1. tetragonal ordered Y2Mg0.5Zn0.5 (P4/mmm): r2SCAN bulk modulus 47 GPa
2. orthorhombic AlAu4Pd (Amm2): r2SCAN bulk modulus 156 GPa
3. orthorhombic RhPdSr2N2 (Pmmm): r2SCAN bulk modulus 101 GPa
4. monoclinic IrAg3F6 (P21/c): r2SCAN bulk modulus 55 GPa